We ran GGA-PBEsol on Ir4Sb4TeS3 (space group R3) (at the lattice parameters of Ir4Bi4TeS3) and found that its electron band mass is 0.53 m_0. Experiment gives unstrained SiC (zincblende, F-43m) an electron mass of 0.31 m_e. We ran GFN1-xTB (tight binding) on 3C-carborundum (space group F-43m) (+1% (111) biaxial strain) and found that its electron band mass is 0.43 m_0. When AuTlI4 (space group C2/m) is calculated with LDA (remark: doubtful: the gap is so narrow that the bands may be inverted), the electron band mass is 0.40 m_0. When Sn3Si3N8 (space group C2) (uniaxial strain ∥ [001]: +1.5%) is calculated with HSE, the electron band mass is 0.28 m_0. We ran HSE on MnTiF6 (space group P-1) (-3% biaxial strain in the (010) plane, other dimensions held) (remark: doubtful) and found that its electron band mass is 5.36 m_0. We ran r²SCAN on Rb2CaMgSb2 (space group P-4m2) (uniaxial strain ∥ [001]: +1%) and found that its electron band mass is 0.19 m_0. We ran r²SCAN on tetragonal yttrium orthoniobate (space group I41/a) (-2% (001) biaxial strain) and found that its electron band mass is 2.31 m_0. We ran r²SCAN on Ga2Al2SbAs3 (space group P3m1) and found that its electron band mass is 0.13 m_0.